DFT results

AuInSn [Cm]
functional: MACE-MPA-0 (machine-learned potential)
min. optical phonon freq. at Γ (imag. as negative): 40.39 cm^-1

V$_{3}$Ru [Fm$\bar{3}$m]
functional: DFT (PBEsol)
min. optical phonon freq. at Γ (imag. as negative): 245.2 cm^-1

ordered Sn$_{0.5}$Ge$_{0.25}$Si$_{0.25}$ [P$\bar{4}$m2]
functional: DFT (LDA)
min. optical phonon freq. at Γ (imag. as negative): 62.04 cm^-1

NiSi2 [Fm-3m], +2.25% shear strain between [001] and [110]
functional: DFT (LDA)
min. optical phonon freq. at Γ (imag. as negative): 303.4 cm^-1